Computed values

[TASK] La2Pt4InSi3 (P-4m2, tetragonal) (remark: doubtful): density of states within about 0.2 eV of the Fermi level = 0.411 states/eV per atom
[r²SCANh] Sr6AsP2At3 (C2/m, monoclinic): theoretical smallest direct gap = 2.533 eV
[PBEsol] Ga4B3N6As (R3m, rhombohedral): volume = 10.1 Å³/atom
[HSE06] MnPtCu2 (P4/mmm, tetragonal), at 2.5 gigapascals: density of states within about 0.2 eV of the Fermi level = 0.158 states/eV per atom, spin polarisation near the Fermi level = -5.82 %, largest spin moment on one atom = 4.328 μB
[PBEsol] PtNiAl2 (Pm-3m, cubic): theoretical band gap = 0.00 eV
[r2SCAN] ZnSb2O6 (C2/m, monoclinic): energy of formation = -1.47 eV/atom
[HSE06] Ti2HfMoC4 (C2/m, monoclinic), (001) biaxial strain, ε = -0.75%: volume = 10.4 Å³/atom
[BEEF-vdW] Zr2PdSi2 (P4/mbm, tetragonal): volume = 17.2 Å³/atom